DFT results

* (110)-oriented tetragonal spinel copper chromite surface: r2SCAN+U surface formation energy 1.51 J m⁻²
* BaPb₇Zr₇TcO₂₄ (No. 146): DFT (r2SCAN) (remark: the magnetic order is undecided) total magnetic moment per atom 0.07 Bohr magnetons per atom